Simulation summary

DFT-PBE run on Fe2Ni3 (0 0 1) surface (Immm), 12.7 Å thick film finished: workfunction = 4.43 eV
DFT-r2SCAN run on PtNi2Si6 (11-20) surface (P-3m1), 7.9 Å thick film finished: workfunction = 4.74 eV
DFT-PBEsol run on PdAuIn4Sb4 (0 1 0) surface (C222), 5.9 Å thick film finished: workfunction = 4.14 eV
PBE+D3(BJ) run on Sc2SeTe2 (R-3m), sheet, 2 layers finished: workfunction = 5.09 eV